First-principles data

Q: What does MACE-MPA-0 (machine-learned potential) give for FeCr3Hf2 (R-3m)?
A: The single-crystal elastic constant C44 is 76.50 GPa, the ν (Hill average) is 0.327, the longitudinal sound velocity vl (polycrystalline) is 5.077 km/s, the isotropic aggregate VS is 2.573 km/s and the Debye temperature (elastic) is 349.5 K.